Q: What does DFT (PBEsol) give for a film with its surfaces parallel to the (001) planes of CrPd4 (about 8 Å thick, with vanadium in place of the outermost chromium) (remark: doubtful)?
A: The E_vac − EF is 4.99 eV.

Q: What does r2SCAN meta-GGA give for a tetragonal ordered Hf2Ge0.5Si0.5(100) slab (I422) (9.8 Å thick)?
A: The E_surf is 2.70 J m⁻².

Task: estimate the DFT (PBEsol) result for Bi substituting for Te (next to 6 Sn) in Sn4Ge2S3Te3 (Pm) (1 in 6).
Answer: energy of substitution 0.95 eV

Task: estimate the DFT (PBEsol) result for orthorhombic Nb4Pt (Fmmm).
Answer: DOS near EF (about ±0.2 eV) 1.023 states/eV per atom, G_VRH 59.00 GPa, aggregate Young's modulus Y (VRH) 161.4 GPa, Poisson's ratio (Voigt–Reuss–Hill average) 0.368, longitudinal wave velocity of the polycrystalline aggregate 5.038 km s⁻¹ and polycrystalline shear wave velocity 2.305 km s⁻¹

Q: What does BEEF-vdW give for a cubic MnCu2Ga(110) slab (Fm-3m) (8.3 Å thick) (remark: doubtful)?
A: The spin polarization ratio near the Fermi energy is -20.20 %.

Task: estimate the DFT (PBEsol) result for a cubic ordered Mg0.5Zn0.5Ag(110) slab (Fm-3m) (11.3 Å thick).
Answer: theoretical band gap 0.00 eV

Q: What does PBEsol+DMFT give for a tetragonal Cd4FeOSe4(100) slab (I-4) (9.1 Å thick)?
A: The largest screened d-shell local moment in the paramagnetic phase is 3.388 μ_B and the max. d-shell μ_inst is 3.449 μ_B.

Q: What does DFT (PBEsol) give for a neutral Li interstitial in In6GaAlP8 (R3m) (48-atom cell) (remark: doubtful)?
A: The theoretical maximum bandgap in the neighbourhood of the Fermi energy is 0.404 eV.

Q: What does HISS give for a hexagonal Sc4GaC2Bi(11-20) slab (P-6m2) (5.0 Å thick)?
A: The DOS near EF (about ±0.2 eV) is 0.220 states/eV per atom.

Q: What does r2SCAN meta-GGA give for tetragonal Sc2AlSi2 (P4/mbm)?
A: The V/N is 17.4 Å³/atom.

Q: What does HSEsol give for a sheet of InTe (R-3m) (3 layers)?
A: The IP is 5.33 eV.

Q: What does r2SCAN meta-GGA give for a substitutional boron impurity at the nitrogen site (B_N) (next to 3 Mo and 3 Zr) in orthorhombic ZrMoN2 (Pnma) (site fraction 1/16)?
A: The energy of substitution is 1.35 eV.